Formula, Space group, Method, Formation energy [eV per atom]
NpZn2, "P6/mmm, #191", DFT-r2SCAN, -0.26
KLaBiFeO6, C2/c, r2SCAN+U, -2.07
KAuS2, "P4/mbm, #127", HSEsol, -0.62
KB2F7, "R-3m, #166", PBE0, -3.07
SrPd2Zn2, "I4/mmm, #139", r2SCAN+rVV10, -0.57
ZrTaSe3, "P6_322, #182", DFT-PBE, -1.07
Pt3Tl2Sb, "P-6m2, #187", r2SCAN+rVV10, -0.12
Li2CaSiO4, I-42m, r2SCAN+rVV10, -2.95